Calculated properties

formula & space group & functional & result \\
\hline
CdZr$_{2}$Sc$_{2}$ & #139 & HSE06 & calculated bandgap energy 0.00 eV \\
KBiF4 & #141 & HSE06 & bulk modulus B 64 GPa \\